CsMg3CdP3 (Pmm2) / mBEEF / V/N 25.6 Å^3/atom
NaCl-type lanthanum monosulfide / vdW-DF3-opt1 / bulk modulus 89 GPa [experiment: bulk modulus = 83 GPa (fcc)]
sodium niobium telluride (NaNbTe2) (P-6m2, No. 187) / MACE-MPA-0 (machine-learned potential) / formation energy -0.61 eV/atom
NbS2 (R-3m), -1.2% biaxial strain in the (0001) plane / HSE06+D3(BJ) / calculated energy gap 0.00 eV [experiment: unstrained NbS2 (2H, P63/mmc): band gap = 0 eV (a metal, no gap)]
LaNiSb (P63/mmc), +3.6% biaxial strain in the (10-10) plane / HSE06 / density of states within about 0.2 eV of the Fermi energy 0.330 states/eV per atom
dicobalt boride (P6_3/mmc, No. 194) / r²SCAN-L / net spin moment 0.68 Bohr magnetons per atom [experiment: Co2B (Al2Cu type, I4/mcm): saturation moment per atom = 0.507 μB (bulk magnetic measurements)]
KInMo2O8 (P-3m1) / PBEsol / formation energy -2.01 eV/atom
nickel scandium sulfide (NiSc2S4) (Fd-3m, No. 227) / PET-OMat-S (machine-learned potential) (remark: not the ground state) / V/N 20.1 Å^3/atom
C3H6Cl6Si3 (P-1, No. 2) / DD-RSH-CAM / calculated energy gap 8.81 eV
barium titanium tin oxide (Ba2TiSnO6) (P4/mmm, No. 123), uniaxial strain ∥ [001]: +0.75% / r2SCAN / V/N 13.5 Å^3/atom
BaCaTi2O6 (Amm2), +3% biaxial strain in the (010) plane / rigid-ion Morse (force field) (remark: doubtful) / V/N 12.6 Å^3/atom
WSSe (Pm, No. 6), uniaxial strain ∥ [001]: +2.25% / rev-vdW-DF2 / V/N 19.7 Å^3/atom
NiSbSn (R-3m, No. 166) / PET-OMat-S (machine-learned potential) / Hill-averaged shear modulus GH 16.82 GPa / polycrystalline Young's modulus (Hill) 47.01 GPa / C11 97.65 GPa / C12 60.93 GPa / C13 70.81 GPa / C33 89.32 GPa
calcium nitride (P6_3/mmc, No. 194) / LDA / hole eff. mass (directional harmonic avg.) 1.641 m₀ / median photon energy hν for optical transitions 4.130 eV
MgYNi2 intermetallic (P6_3/mmc, No. 194) / MACE-MPA-0 (machine-learned potential) / bulk modulus 81 GPa
calcium gallium oxide (CaGa4O7) (C2/c, No. 15), uniaxial strain ∥ [010]: +0.5% / GLLB-SC / calculated energy gap 5.33 eV